First-principles data

Formula	System	Functional	Remark	Smallest-magnitude principal value of the ²⁹Si hyperfine tensor [MHz]	Middle principal silicon-29 HFC value by magnitude [MHz]	²⁹Si principal hyperfine coupling constant of largest magnitude [MHz]
silicon-I	Co(i)-Al(Si) associate, charge 0, spin 1, about C3v symmetry, nucleus: Si with 3 Si at 2.35 Å, 1 Al at 2.47 Å and 1 Co at 2.70 Å, 2.7 Å from the atom with the most spin, mean of 3 alike	HSE06	the isotropic part lacks core polarization	-14.3	-14.5	-16.5